First-principles data

compound & space group & system & functional & remark & result \\
\hline
Ag$_2$BaIn$_2$ & Cmme & Zr$_\text{Ba}$ defect, site fraction 1/6 & HSE & doubtful: the cell's symmetry or starting geometry may have kept it from a lower structure & energy of substitution 2.5 eV \\
BaBrCaSb & R-3m & Vac$_\text{Ca}^{0}$ defect, relative to the pure elements, supercell of 32 atoms & HSE & doubtful: it includes the strain energy of another functional's geometry & formation enthalpy 4.3 eV \\
NPtV$_3$(100) & C2/m & 13.2 Å slab & r2SCAN+SOC & - & near-Fermi-level density of states (DOS, window half-width ≈ 0.2 eV) 0.817 states/eV per atom \\
monoclinic Ag$_2$CO$_3$ & - & Fe$_\text{Ag}$ defect, site fraction 1/12 & GGA-PBEsol & doubtful: the moment doesn't fit the electron count, so bands are partly filled on this k-mesh & net μ$_{spin}$ per cell 3.583 Bohr magnetons; maximum site-projected spin moment 3.070 Bohr magnetons \\
GaTiZnZr(100) & I-4m2 & 4.1 Å slab & DFT-LDA & doubtful: it includes the strain energy of another functional's geometry & specific surface energy 2.1 J/m2 \\
AgCl & R3m & S$_\text{Cl}$ defect (site 2 of 3), site fraction 1/12 & r²SCAN & - & net μ$_{spin}$ per cell 0.937 Bohr magnetons; maximum site-projected spin moment 0.265 Bohr magnetons \\
AlPS$_2$Se$_2$ & P222 & S$_\text{Se}^{0}$ defect, relative to the pure elements, supercell of 24 atoms & MACE-MPA-0 (machine-learned potential) & doubtful: it includes the strain energy of another functional's geometry & formation enthalpy -0.4 eV \\
Fe$_2$Pd$_6$V & Fmmm & - & BEEF-vdW & doubtful: it includes the strain energy of another functional's geometry & formation energy per atom -0.2 eV/atom \\
C & R-3m & P$_\text{C}$ defect (site 1 of 2), site fraction 1/64 & rMS-RPBEl & doubtful: it includes the strain energy of another functional's geometry & energy of substitution 3.0 eV \\
HfTe$_5$ & Cm & nanosheet, 1L nanosheet & rVV10 & - & formation energy per atom -0.2 eV/atom \\
LaNiS$_3$Sc & P2$_1$/m & Se$_\text{S}$ defect (4-fold site), site fraction 1/12 & HSE & - & calculated E$_{LUMO}$ − E$_{HOMO}$ 0.000 eV \\
HfK$_2$O$_6$Ta & Fm-3m & Vac$_\text{Hf}^{0}$ defect, relative to the pure elements, supercell of 40 atoms & r²SCAN & - & formation enthalpy 19.7 eV \\
Al4NPAs2 & Pmm2 & C substituting for N, 1 in 4 & r²SCAN & - & near-Fermi-level density of states (DOS, window half-width ≈ 0.4 eV) 0.166 states/eV per atom \\
ZrRhAg2 & I4/mmm & (100) surface, 3.8 Å film & HSE & doubtful: it includes the strain energy of another functional's geometry & specific surface energy 1.6 J/m2 \\
AlFe$_3$Ni$_4$ & C2/m & Cu$_\text{Al}$ defect, site fraction 1/4 & GGA-PBEsol & - & near-Fermi-level density of states (DOS, window half-width ≈ 0.4 eV) 0.827 states/eV per atom; spin polarization ratio near the Fermi energy -44.38 %; net μ$_{spin}$ per cell 37.11 Bohr magnetons; maximum site-projected spin moment 2.524 Bohr magnetons \\
MgCuO2 & Cmme & Au substituting for Cu, 1 in 8 & vdW-DF-cx & doubtful: it includes the strain energy of another functional's geometry & energy of substitution 2.3 eV \\
HfNTi & P3m1 & - & HSE & - & near-Fermi-level density of states (DOS, window half-width ≈ 0.4 eV) 0.527 states/eV per atom \\
C$_2$Nb$_2$V & P4/mbm & - & r²SCAN & - & single-crystal elastic constant C33 492.4 GPa; single-crystal elastic constant C44 148.7 GPa; mixing energy relative to Nb$_3$C$_2$ and V$_3$C$_2$ in the P4/mbm structure -66.15 meV per atom; ν$_H$ 0.264; polycrystalline longitudinal sound velocity 7.960 km/s; transverse elastic wave velocity in the polycrystal 4.506 km/s \\
Ca3Mn2O7 & Cmc21 & Al substituting for Mn, 25% Al & r²SCAN & not the ground state & unit-cell parameter b 5.237 Å; cell parameter along the c axis 5.229 Å; doped-site bond distance d$_{avg}$, averaged over the 6 nearest neighbours 1.883 Å; per-atom volume change ΔV/V$_0$ -0.735 % \\
Ir$_2$NiRu$_3$(11-20) & P3m1 & 4.0 Å slab & HSE & - & near-Fermi-level density of states (DOS, window half-width ≈ 0.2 eV) 0.992 states/eV per atom \\
Hf$_5$Sb$_3$ & Fmmm & H$_\text{i}^{0}$ defect, calculated in a cell of 32 atoms & GGA-PBEsol & - & near-Fermi-level density of states (DOS, window half-width ≈ 0.4 eV) 0.447 states/eV per atom \\
HfMo$_2$O$_8$ & P-3m1 & nanosheet, layer count 2 & HSE & - & calculated electronic band gap 4.8 eV \\
HgZn3Se3Te & P3m1 & - & HISS & - & calculated largest gap near E$_F$ 0.663 eV; calculated E$_{LUMO}$ − E$_{HOMO}$ 0.663 eV \\
ordered AlP$_{0.8}$Sb$_{0.2}$(010) & Cm & 7.9 Å slab & HSE & - & calculated E$_g$ (direct) 1.926 eV \\